Computed values

When interstitial Ge in amorphous Ni₅₀Zr₅₀ (geometry-optimized from the largest cavities, site average) is calculated with r2SCAN (remark: not checked against measurements; a learned potential made the glass; other atoms move most in some hops), the saddle-point energy of the lowest-barrier hop relative to bulk Ge is -0.10 eV.
When interstitial Zr in amorphous Ti₃₅Al₁₅N₅₀ (geometry-optimized from the largest cavities, site average) is calculated with r2SCAN (remark: this method missed its lab check; a learned potential made the glass; an estimate, as the glass settled further at some sites; the glass settled further at some sites; single hops understate the barrier to diffusion), the saddle-point energy of the lowest-barrier hop relative to bulk Zr is 0.81 eV.
We ran r2SCAN on interstitial Na in amorphous TiN (geometry-optimized from the largest cavities, site average) (remark: this method missed its lab check; a learned potential made the glass; the glass settled further at some sites; an estimate, as the glass settled further at some sites; single hops understate the barrier to diffusion) and found that its saddle-point energy of the lowest-barrier hop relative to bulk Na is 2.95 eV.
We ran RPBE on r²SCAN geometries on interstitial Na in amorphous Ru₇₂B₂₈ (geometry-optimized from the largest cavities, site average) (remark: not checked against measurements; a learned potential made the glass; other atoms move most in some hops) and found that its saddle-point energy of the lowest-barrier hop relative to bulk Na is 4.41 eV.